Simulation summary

| Formula | Space group | Theory | Remark | Alloy formation enthalpy from the Imm2 parent compounds SnGe2SiO8 and SnHf2SiO8 [meV/atom] |
|---|---|---|---|---|
| orthorhombic SnHfGeSiO8 | Imm2, #44 | DFT (PBE) | doubtful: it includes the strain energy of another functional's geometry | 14.96 |